Calculated properties

the gas-phase dissociative electron attachment e⁻ + WCl → W⁻ + Cl
functional: PBE0-D3(BJ)//ωB97X-D3(BJ)
remark: not checked against measurements
reaction threshold energy from thermochemistry at 0 K: 3.42 eV

dissociative electron ionisation of isolated B₂(OH)₄ (products: HOBB(OH)₂, OH⁺, 2 e⁻), parent molecule: tetrahydroxydiboron
functional: r2SCAN-D4//ωB97X-D3(BJ)
remark: not checked against measurements
reaction threshold energy from thermochemistry at 0 K: 19.05 eV